Computed values

gaseous BMe3(OH2)⁻, doublet, in loosely held pieces, anion of: aquatrimethylboron by ωB97X-D3(BJ) (remark: the ion is at best metastable) → zero point energy (ZPE) 3.514 eV
ZrCp(NMe2)3 adsorbed on Si(100)-(2×1), with one NH2 and one H on each dimer, and every NH2 on the same side of the row, coverage 0.85 per nm², intact by r2SCAN+rVV10 (remark: not checked against measurements) → adsorption energy, defined as E(adsorbate/surface) − E(surface) − E(free adsorbate) -0.77 eV
gaseous Mo(allyl)(CO), name: (allyl)(carbonyl)molybdenum by ωB97M-V//ωB97X-D3(BJ) (remark: a ground state's spin is unsure) → molybdenum 5s content of the orbital containing the added electron in the relaxed negative ion 58 %, molybdenum 4d content of the orbital containing the added electron in the relaxed negative ion 13 %, carbon 2p content of the orbital containing the added electron in the relaxed negative ion 8 %, fraction of the relaxed anion's excess-electron orbital outside the occupied free-atom shells 16 %, root-mean-square orbital radius r_rms of the excess electron (relaxed anion) 2.5 angstrom
NbSi2 (P6222), Al on Si's site by RPBE + defect scattering theory (remark: not checked against measurements) → Δρ0,avg/c in the dilute limit 5.92 μΩ cm per at.%
a free-standing (-111) film of 5 cation layers cut from monoclinic (P21/c) ZrO2, with 4 × (O replaced by NH) on each face per 44 Å² cell by PBEsol on r2SCAN+rVV10 geometries (remark: not checked against measurements; sensitive to the arrangement of H) → magnitude of the vacuum-level step across the film 0.00 eV
amorphous SiO2 with 4.1 OH per nm², C atom (in C4H10O2Si; bonded to 3 H and C; one of 2 alike) of the adsorbed product of the step O-H* + O-Si(OEt)3* → (O)2Si(OEt)2* + EtOH (earlier: Si(OEt)4 binds at O-H and loses OEt as EtOH), coverage 0.69 per nm² by r2SCAN on r2SCAN+rVV10 geometries (remark: one small patch, and a learned potential made the glass; the surface is metastable, as it has a lower form; the product may have lower forms) → Bader charge on C in the ground state 0.04 e, final-state Bader charge of C, including the core-hole charge -1.13 e, number of electrons gained by the adsorbate on core-hole formation from Bader analysis, which overestimates the charge transfer 0.05
SiZr (Cmcm), native Zr interstitial (Zr_{i}) by RPBE (remark: the same calculation in r2SCAN missed its lab check on diffusion in compounds; its lowest form is Zr on Si's site plus Si interstitial; a lower path may exist) → migration energy along the c axis 1.35 eV, c-axis diffusion activation energy Q, E_f + Em, stoichiometric composition at 300 °C 8.98 eV, c-direction migration barrier Em (reference: lowest metastable intermediate on the path) 0.32 eV
bare (110) face of tungsten, MoCl5 adsorbed on a full inhibitor layer of butanethiol (bound by BuSH → C4H9* + S* + ½ H2; 2.7 per nm²), less one molecule per cell,, 1.48 nm² cell, gas at 10 Pa by transition-state theory on r2SCAN+rVV10 (remark: not checked against measurements; with estimated vibrations) → log10 of the equilibrium fractional coverage by the intact molecule at 400 °C, ignoring reactions 0.0